Calculated properties

Task: estimate the CCSD(T) (Psi4, basis: def2-TZVPD) result for the insertion of SiHCl into the ClH2Si–Cl bond.
Answer: binding energy of the pre-reaction complex 14.73 kJ mol⁻¹

Q: What does the mean of r2SCAN and BEEF-vdW give for O adsorbed on monolayer Re on Pt(111) under -4.9% strain?
A: The ΔE_ads(O, θ = 1/4 ML) is -3.06 eV, the wavenumber of the perpendicular mode of adsorbed O at 1/4 ML is 566 cm-1 and the energy to exchange the top two layers with adsorbed oxygen is 0.66 eV atom⁻¹.

Task: estimate the the mean of r2SCAN and BEEF-vdW result for O adsorbed on monolayer Fe on Ni(111) under +3% strain.
Answer: ΔE_ads(O, θ = 1/4 ML) -3.36 eV, wavenumber of the perpendicular mode of adsorbed O at 1/4 ML 504 cm-1 and energy to exchange the top two layers with adsorbed oxygen 0.21 eV atom⁻¹

Task: estimate the the mean of r2SCAN and BEEF-vdW result for oxygen on Ir(111), after 1 L of O2 at 450 K.
Answer: chemisorption energy of the last oxygen atoms added -1.60 eV and average adsorption energy per O atom -1.62 eV